DFT (r2SCAN) run on P on Cu sites at the (211) twin boundary in θ-CuAl2, substituting for Cu 3.1 Å from the boundary plane, one solute atom per 0.74 nm² (remark: not checked against measurements) finished: solute binding energy relative to a substitutional site in bulk CuAl2, negative if bound = 0.40 eV